Calculated properties

compound, symmetry, system, method, remark, total energy with respect to the R-3m configuration with 14% unlike-atom pairs [meV/atom]
Mg4Zn3O7, R3m, -, LAK, doubtful: it includes the strain energy of another functional's geometry, -0.689
rhombohedral B4MoW, R-3m, ordered R-3m structure with 0% unlike-atom pairs, vdW-DF-C09, doubtful: it includes the strain energy of another functional's geometry, 1.037